Simulation summary

| formula | symmetry | theory | result |
|---|---|---|---|
| tetragonal Ca2MnRh3As4 | P-4m2 | r2SCAN | largest sphere-integrated spin magnetisation 3.78 μB |
| monoclinic La8FePd2 | C2/m | r2SCAN | largest sphere-integrated spin magnetisation 0.34 μB |
| monoclinic LiEu2Si3 | C2/m | r2SCAN | largest sphere-integrated spin magnetisation 6.79 μB |
| monoclinic CrSbO4 | P21/c | r2SCAN+U | largest sphere-integrated spin magnetisation 2.43 μB; energy of the lowest competing magnetic order relative to the lowest altermagnetic order -1.4 meV per magnetic atom |
| monoclinic Sr2Mn(BO3)2 | C2/m | r2SCAN+U | largest sphere-integrated spin magnetisation 4.25 μB |
| triclinic MnNb4O12 | P1 | r2SCAN+U | largest sphere-integrated spin magnetisation 2.54 μB |
| CrMn2Pd9 | P4/mmm | r2SCAN | largest sphere-integrated spin magnetisation 4.23 μB |
| monoclinic Mn2PaF11 | C2/c | r2SCAN+U | largest sphere-integrated spin magnetisation 3.15 μB; energy of the lowest competing magnetic order relative to the lowest altermagnetic order -8.0 meV per magnetic atom |
| monoclinic Ag2CuP2O7 | C2/c | r2SCAN+U | largest sphere-integrated spin magnetisation 0.72 μB; average spin splitting within 1 eV below the valence band maximum 0.021 eV; splitting between spin-up and spin-down bands averaged over the bottom 1 eV of empty states 0.015 eV; energy of the lowest competing magnetic order relative to the lowest altermagnetic order -0.1 meV per magnetic atom |
| tetragonal Nb6WFe | I4/mmm | r2SCAN | largest sphere-integrated spin magnetisation 2.27 μB |
| CoNiZn4 | Cmmm | r2SCAN | largest sphere-integrated spin magnetisation 0.89 μB |
| K4NpO5 | P-1 | r2SCAN+U | largest sphere-integrated spin magnetisation 1.04 μB |
| orthorhombic Rb3CoO2 | Pnma | r2SCAN | largest sphere-integrated spin magnetisation 1.67 μB; energy of the lowest competing magnetic order relative to the lowest altermagnetic order -2.3 meV per magnetic atom |
| monoclinic La2Fe2C3 | C2/m | r2SCAN | largest sphere-integrated spin magnetisation 1.72 μB |
| monoclinic MoOCl3 | P21/c | r2SCAN+U+rVV10 | largest sphere-integrated spin magnetisation 0.40 μB; energy of the lowest competing magnetic order relative to the lowest altermagnetic order -3.0 meV per magnetic atom |
| monoclinic K4Fe2O5 | P21/c | r2SCAN+U | largest sphere-integrated spin magnetisation 3.63 μB; energy of the lowest competing magnetic order relative to the lowest altermagnetic order -78 meV per magnetic atom |